DFT results

- Sc₃In₂Te₆ (scandium indium telluride) (space group C2/m), (1 1 0)-oriented surface, 11.9 Å thick: TM ionisation energy 4.67 eV
- CdZn₄Se₃Te₂(0 1 0) surface (space group Imm2), 8.4 Å thick: mBEEF ionisation energy 5.45 eV
- SrCa₈Bi₆ intermetallic (space group R3̄), (101̄1)-oriented surface, 14.8 Å thick: r2SCAN ionisation energy 3.47 eV
- Cu₂SiO₃(1 1 0) surface (space group Cmc2₁), 4.7 Å thick: LDA ionisation energy 6.18 eV